DFT results

## trigonal In3AlAs2P2 in P3m1, trigonal
r2SCAN results
lowest optical phonon at the zone centre (negative if imaginary): 42.81 cm⁻¹